DFT results

Task: estimate the RPBE on r²SCAN geometries result for migration of the Be interstitial in hafnium (Hf) (P63/mmc) (remark: the same calculation in r2SCAN missed its lab check).
Answer: energy of the highest transition state relative to the substitutional impurity 1.68 eV

Task: estimate the PBEsol ΔSCF on r²SCAN+rVV10 geometries result for a C atom (bonded to 3 H and Si, and to Hf of the surface) of intact adsorbed SiMe3(NHSiMe3) on bare, unpassivated (001) surface of the monoclinic polymorph of HfO2 (θ = 0.95 nm⁻²) (remark: its lab check passed, but had no case like this; the surface is metastable, as it has a lower form; at best metastable, as a reacted form is lower; a bond of the surface opens).
Answer: EB(C 1s) (adsorbate-free surface E_vac = 0, calibrated to one experimental line) 290.51 eV

Q: What does DD-PBE0 on HSE06 geometries give for interstitial Au in 4H-SiC (P63mc) (4H polytype, charge +2, spin 1/2, about Cs symmetry)?
A: The total net spin on gold atoms is 0.16 electrons, the total net spin on carbon atoms is 0.73 electrons and the total net spin on silicon atoms is 0.10 electrons.

Q: What does LAK on r²SCAN geometries give for an O atom (bonded to 2 In and 1 Ga; 3.12 Å from the defect) at an O vacancy (charge 0; the missing O was bonded to 1 In and 2 Ga; nearest metals Ga at 1.5 Å, Ga at 1.7 Å, In at 2.2 Å, Ga at 3.5 Å and Ga at 3.6 Å) in amorphous InGaO_x (In/Ga = 1/5) (remark: such values missed their lab check; a learned potential made the glass)?
A: The ¹⁷O NMR quadrupolar coupling parameter C_Q is -3.05 MHz.

Q: What does DD-r²SCAN + one-dimensional multiphonon theory with HSE06 coupling give for the Fe(Hf) defect in HZO (HfZrO4) (Pc) (total magnetic moment 6 μB for q = 0 and 5 μB for q = -1) (remark: the same atoms are lower as another defect; the spin is unsure; the carrier changes its orbital on the way; the host also self-traps holes; from an extrapolated curve; near or past the s-wave limit, so it only shows fast capture; such values missed their lab check badly, and real capture can be far faster)?
A: The direct multiphonon-emission cross section for valence-band hole capture at 300 K, q = -1 is 4.5e-13 cm².

Q: What does harmonic transition-state theory on rev-vdW-DF2 give for CH2CCH* → CHCCH* + H* on Al/Ru-terminated RuAl(110) (remark: this method missed its lab check on barriers)?
A: The log10 of the forward rate constant in s⁻¹ at 200 °C is 6.8, the log10 of the forward rate constant in s⁻¹ at 300 °C is 7.9, the log10 of the forward rate constant in s⁻¹ at 400 °C is 8.7 and the log10 of the reverse rate constant in s⁻¹ at 300 °C, per site at unit coverages is 8.1.

Q: What does r²SCAN ΔSCF on r²SCAN+rVV10 geometries give for a C atom (bonded to 3 H and N; one of 2 alike) of intact adsorbed SiMe3(NMe2) on amorphous Ta2O5 with 4.7 OH groups/nm² (θ = 0.79 nm⁻²) (remark: its lab check passed, but had no case like this; one small patch, and a learned potential made the glass; the surface is metastable, as it has a lower form; at best metastable, as a reacted form is lower)?
A: The EB(C 1s) (adsorbate-free surface E_vac = 0, calibrated to one experimental line) is 289.79 eV.

Task: estimate the LAK ΔSCF on r²SCAN geometries result for a Ga atom (neighbours O at 1.86, 1.87, 1.90 and 1.91 Å; nearest metal Ga at 2.87 Å; 2.28 Å from the defect) at an O vacancy (charge +2; the missing O was bonded to 2 Ga and 1 Zn; nearest metals Ga at 2.0 Å, Ga at 2.3 Å, Zn at 2.5 Å, Ga at 3.1 Å and Ga at 3.4 Å) in amorphous Ga-Zn oxide (Ga:Zn = 2:1) (remark: not checked against measurements; a learned potential made the glass; includes a lasting rearrangement of the glass; without the cell's charged background, about 0.2 eV higher per unit of positive charge).
Answer: ΔEB(Ga 2p) with respect to the pristine-film Ga average 0.90 eV